First-principles data

tetragonal SnSiO4 in P-42_1m, (100) face, 6.8 Å thin film | HSE06@PBE | calculated bandgap: 3.71 eV
trigonal Pb2SnSi3Ge6 in P31m, (10-10) face, 6.2 Å thin film | DFT-PBEsol | calculated bandgap: 0.00 eV
cubic BaCaSn2O6 (barium calcium tin oxide) in Fm-3m | HSE06@PBE | calculated bandgap: 2.55 eV
MgCdS2 in R-3m | DFT-PBE | calculated bandgap: 1.37 eV